Computed values

Crystal; Space group; Functional; ΔEf [eV/atom]
Li5Sn2Ni5O12; C2; PBE+U; -1.8